Computed values

formula, case, method, remark, saddle-point energy with respect to the gaseous reactant [eV]
CH3CH(CH3)OH(ads) → CH3CH(CH2)OH(ads) + H(ads) on Rh(111) with 1.3 nm⁻² of preadsorbed hexafluoroacetylacetonate, "1.57 nm² cell, hfac: hexafluoroacetylacetonate", RPBE//rev-vdW-DF2, any barrier to entering the layer is left out, 0.62
"O2* → 2O* step on Ru(10-15) precovered with N,N'-dimethylacetamidinate (Me-amd) at 2.4 per nm²", "1.69 nm² cell, Me-amd: N,N'-dimethylacetamidinate", rev-vdW-DF2, this method missed its lab check on clean surfaces' barriers; any barrier to entering the layer is left out, -2.45
the reaction Mo(C6H6)2* → Mo(C6H6)* + C6H6* on Mo(321), -, optB88-vdW//rev-vdW-DF2, "the same calculation in rev-vdW-DF2 missed its lab check; close to its periodic image, so may depend on the cell's size; the barrier may be too low, as DFT didn't follow the whole path; DFT didn't follow the whole path; an earlier saddle may be higher", -4.90
reaction Ir(MeCp)(chd)* → Ir(chd)* + (MeCp)* on Ir(211) precovered with 7.7 CO per nm², "1.82 nm² cell, chd: 1,3-cyclohexadiene", rev-vdW-DF2, this method missed its lab check on clean surfaces' barriers; any barrier to entering the layer is left out, -1.57